Simulation summary

LiAlSe₂ in #140
functional: PBEsol
remark: without LO-TO splitting
highest phonon wavenumber at q = 0 (without LO–TO splitting): 403 cm⁻¹

SrAg2SnSi in I4mm
functional: HSE06
N(E) within ~0.2 eV of EF: 0.284 states/eV per atom